Simulation summary

substrate-free ZrO₂ film 6 cation layers thick, cut parallel to the (101) plane of the tetragonal P42/nmc crystal, indexed on a 3.6 × 3.6 × 5.2 Å cell, with 2 H2O taken up on each face, doped with 2 La for Zr and 1 O vacancy per 45 Å² cell, dopants in the middle layers / r²SCAN+rVV10 (remark: not checked against measurements; sensitive to the arrangement of H) / unsigned change in vacuum-level step relative to the undoped film: 0.19 eV